Calculated properties

[r²SCAN] Ba2Zn3F10 (C2/m): calculated energy gap = 5.30 eV